PBEsol gives wurtzite ZnS with Ca on 4.17% of the cation sites (stress-free, one quasi-random Zn46Ca2S48 cell, uniform polarization reversal through the layered hexagonal structure) (remark: the same calculation in r2SCAN+rVV10 missed its lab check; real films switch at far lower fields) an intrinsic coercive field from the maximum slope of the switching path, forward of 33.5 MV/cm and a backward-switching intrinsic E_c, from the steepest gradient of the energy–polarization path of 33.0 MV/cm. r2SCAN+rVV10 gives the reaction O-AlMe(OiPr)* + H2O → O-Al(OH)(OiPr)* + CH4 (co-reactant's ligand exchange; following O-H* + AlMe2(OiPr) → O-AlMe(OiPr)* + CH4; the grafted Al is bonded to two O and one OH of the surface) on hydroxylated m-ZrO2(001) with 7.5 bridging OH per nm² (1.07 nm² cell) a zero-point energy correction to the activation barrier from the adsorbed state of -0.10 eV, a ZPE correction to the TS energy (relative to separated reactants) of 0.01 eV, a zero-point energy correction to the adsorption energy before reaction of 0.11 eV and a zero-point energy correction to the reaction energy (separated reactants to separated products) of 0.09 eV. PBE0-D3(BJ)//ωB97X-D3(BJ) predicts that the initial complex formed between Sn(CH3)3F and HF in the gas phase before protolytic cleavage to Sn(CH3)2F2 and CH4 (singlet) (remark: not checked against measurements) has a relative enthalpy at 298 K (vs. separated reactants) of -43.0 kJ mol⁻¹. RPBE//rev-vdW-DF2 gives (CH3)3CNH adsorbed on Al-terminated Al3Ta(110) precovered with 17.2 Al per nm² (1.4 nm² cell) (remark: the same calculation in rev-vdW-DF2 missed its lab check on clean surfaces) an E_f [CH4(g)/NH3(g)/H2(g) reference] of 2.83 eV and a change in adsorption energy relative to the clean surface (positive = weaker binding) of 0.05 eV. r2SCAN ΔSCF on r2SCAN+rVV10 geometries gives a surface O atom (bonded to 2 Si, and to C of the adsorbate; 1.4 Å below the adsorbate-free surface's top heavy atom) beside intact adsorbed CH2 on SiO2(0001) (α-quartz, 9.7 geminal silanols/nm²) (coverage 0.70 per nm²) (remark: its lab check passed, but had no case like this; at best metastable, as a reacted form is lower) a binding energy E_b of the oxygen 1s level with respect to the vacuum level of the surface without adsorbates (calibrated to one measured line) of 540.10 eV, a ΔE_B(O 1s) relative to the substrate line of 2.09 eV, an initial-state contribution to the O 1s core-level shift relative to the substrate peak of 2.39 eV and a ΔBE_final(O 1s) vs. substrate peak of -0.30 eV. r2SCAN gives antipolar orthorhombic (Pbca) ZrO2 with N on 3.12% of the anion sites and F on 3.12% of the anion sites (stress-free, Zr32O60N2F2 cell) (remark: not checked against measurements) an energy difference from the polar Pca2_1 phase, E − E(Pca2_1) of -11.3 meV per formula unit. LAK on r2SCAN geometries gives heavily magnesium-doped germanium (Fd-3m, 3.12% of sites substituted, 1.4×10²¹ cm⁻³) (periodic array of neutral dopants, at the undoped r2SCAN lattice, no spin-orbit coupling, conduction band edge taken at L) (remark: not checked against measurements) an E_V(doped) − E_V(undoped) with the host cores aligned of 0.351 eV, a spectral weight P_Km(k) of the valence band edge state of 82 %, an atom-projected weight of Mg at the valence band edge E_V of 2.1 %, a CBM shift upon doping, with host-core alignment of 0.136 eV, a fraction of spectral weight preserved at the conduction band edge of 82 % and a projection of the CBM state onto Mg of 0.2 %. rev-vdW-DF2 gives an ordered monolayer of the alcohol C10H5F17O (R-OH → RO* + H*, R = 1H,1H,2H,2H-perfluorodecyl, H* on a surface anion) on bare rutile GeO2(110) (3.74 molecules per nm², 2 per cell) (remark: this kind of calculation missed its lab check; sensitive to the slab's thickness; such changes were mostly too negative; protons moved, so the layer isn't quite the equation's product) a Φ_coated − Φ_uncoated (step in E_vac at zero band bending) of -0.79 eV. rev-vdW-DF2 + harmonic transition-state theory gives N migration at Rh(100) (toward the bulk) (the most weakly bound atom of an adsorbed layer of 5.2 N atoms/nm² (3 per cell), with the others left on the surface, from its most stable site on the surface to that up to 2.15 Å deep) (remark: not checked against measurements) a common logarithm of the first-order rate constant (s⁻¹) at 200 °C of -3.5, a common logarithm of the first-order rate constant (s⁻¹) at 300 °C of -0.7 and a common logarithm of the first-order rate constant (s⁻¹) at 400 °C of 1.3. r2SCAN molecular dynamics gives one impact of a neutral 50 eV Ar atom on fluorinated m-HfO2(-111) holding 18.3 F/nm², after 4.6/nm² exchanges of O for 2 F (incident along the normal, aimed at a point 0.1 Å from the highest Hf atom, on a line that passes 1.35 Å from F 1.2 Å above the top and 1.67 Å from F 1.0 Å above the top, slab at 0 K) (remark: one trajectory, not a mean) a max. Ar depth relative to the highest host atom (positive below, negative above) of -1.37 Å, a minimum projectile–F separation during the impact of 1.69 Å, a minimum projectile–Hf separation during the impact of 1.44 Å, a largest recoil energy imparted to any one oxygen atom of the target of 0.51 eV, a largest recoil energy imparted to any one hafnium atom of the target of 17.19 eV and a largest recoil energy imparted to any one fluorine atom of the target of 6.82 eV. r2SCAN+rVV10 gives Ta_1 on monolayer MoTe2 (remark: the adatom is metastable, as it's lower once it enters or rearranges the surface; the program warned about an electronic state) a shortest adatom–Te bond length at the global-minimum site of 2.68 Å, a vertical adatom height in the most favourable adsorption site, referenced to the clean surface's outermost atom of 1.62 Å, a Bader charge at the lowest-energy site of 0.60 e and an abs(μ_spin) on the adatom (Hirshfeld, lowest site) of 2.85 μ_B. r2SCAN predicts that Ba on B's site in cubic BAs in F-43m has a Bader charge on Ba for defect charge state q = +1 of 1.07 e, a Bader charge on Ba for defect charge state q = 0 of 1.06 e and a Bader charge on Ba for defect charge state q = -1 of 1.05 e. DD-PBE0 on HSE06 geometries gives oxygen-site fluorine next to indium-site zinc (FO–ZnIn) in bixbyite indium oxide (charge +1, spin 1/2, on the In site with 6 O at a mean 2.19 Å, about C1 symmetry, nucleus: In with 6 O at 2.12 to 2.39 Å, 4.78 Å from the atom with the most spin) a NQCC of ¹¹⁵In of -112 MHz and a net unpaired spin inside the atomic Voronoi polyhedron of -0.003 electrons. r2SCAN gives an aluminum vacancy next to hydrogen in an interstitial position (V_Al–H_i) in theta-alumina (charge -2, Cs symmetry, atom: the defect's H, with 1 O as neighbours) a H...O separation to the closest acceptor toward which the O-H bond is directed of 2.18 Å, a R(O···O) to the nearest acceptor faced by the O–H group of 2.97 Å and a θ(O-H...O) to the closest acceptor in front of the O-H bond of 138 degrees. TASK predicts that interstitial H near the interfaces of ZrO2 on an interfacial SiO2 layer on Si(001) (1.4 Å into the amorphous ZrO2 from interface 3, the second interface of SiO2 with ZrO2, bonded to 1 O at charge +1, bonded to 2 Zr at charge -1) (remark: one site in one model; not converged with the cell's size; the same calculation in HSE06 missed its lab check) has a Fermi energy relative to the Si VBM at which charge states +1 and -1 are equally stable of 0.26 eV. PBE0-D3(BJ)//ωB97X-D3(BJ) predicts that the protonolysis reaction Ti(CH3)Cl3(g) + N2H4(g) → Ti(NH2NH)(CH3)Cl2(g) + HCl(g) (remark: the same calculation in ωB97M-V missed its lab check on transition metals' reaction enthalpies) has a 298 K reaction enthalpy of 23.6 kJ mol⁻¹. HISS gives calcium-site lanthanum (LaCa) in calcium fluoride (CaF2) in Fm-3m (net spin 1 μB at charge 0 and 0 μB at charge -1, in a metastable form at charge 0) (remark: this method missed its lab check) a (0/−) CTL above the VBM of 9.45 eV and a (0/−) CTL below the CBM of 1.14 eV. r2SCAN+rVV10 gives a single S adatom on the Cu(100) surface (remark: not checked against measurements) an adatom binding energy relative to the free atom (negative = bound) of -5.282 eV. DD-RSH-CAM predicts that interstitial Si in MgZn3Se4 in P-43m (an ordered alloy) (remark: a lower state may be missing; the guest may have taken a host atom's site; this method missed its lab check) has a (4+/2+) CTL above the VBM of 1.11 eV and a (4+/2+) CTL below the CBM of 2.26 eV. HSE06 predicts that argon in an interstitial position (Ar_i) in YAG (YAG) in Ia-3d (remark: the carriers may be the host's own; a lower state may be missing; the guest may have taken a host atom's site; the host's gap may be too narrow; this method missed its lab check) has a (2+/0) CTL above the VBM of 2.69 eV and a (2+/0) CTL below the CBM of 3.59 eV. r2SCAN+rVV10 predicts that N-covered Ir(100) at a coverage of 0.9 N atoms/nm², starting from the clean surface (1.18 nm² cell) has a back-bond scission count per cell of 0. r2SCAN with HSE06 band edges gives aluminum-site ruthenium (RuAl) in Al7BN8 in Cm (an ordered alloy, on the 4b site with 4 N neighbours at a mean 1.90 Å) (remark: less sure for a partly filled d or f shell; an unsure finite-size correction; the host's gap may be too narrow) a (3+/2+) CTL above the VBM of 0.80 eV, a (3+/2+) CTL below the CBM of 4.28 eV, a (2−/3−) CTL above the VBM of 4.40 eV and a (2−/3−) CTL below the CBM of 0.68 eV. r2SCAN + T-matrix and Boltzmann transport predicts that substitutional iron (FeC) in diamond (carbon) (charge +1, 1 unpaired electron, no free-carrier scattering) (remark: this method missed its lab check on dopants that give free carriers; leaves out scattering by the defect's spin or reorientation) has a κ_L at room temperature with 1 × 10¹⁷ defects/cm³ of 2320 W m⁻¹ K⁻¹, a κ_ph (T = 300 K, n_def = 1 × 10¹⁸ cm⁻³) of 2180 W m⁻¹ K⁻¹, a phonon contribution to the thermal conductivity at room temperature with 1 × 10¹⁹ defects per cm³ of 1570 W m⁻¹ K⁻¹, a κ_L at room temperature with 1 × 10²⁰ defects/cm³ of 608 W m⁻¹ K⁻¹ and a κ_lat(300 K) at a defect concentration of 1×10²¹ cm⁻³ of 180 W m⁻¹ K⁻¹. LAK on r2SCAN geometries predicts that an O atom (bonded to 2 In, 1 Ga and 1 Zn; 2.91 Å from the defect) at an O vacancy holding one H (charge -1; as H on metal; the missing O was bonded to 2 In and 1 Ga; nearest metals In at 1.6 Å, In at 2.1 Å, Ga at 2.4 Å, Zn at 3.6 Å and In at 3.9 Å) in amorphous In-Ga-Zn oxide (In:Ga:Zn = 10:1:1) (remark: such values missed their lab check; a learned potential made the glass; it may ionize in a larger cell; metals trap two of the electrons, and in HSE06 such forms are almost never as stable as charge +1) has an oxygen-17 quadrupolar coupling C_Q of 1.68 MHz.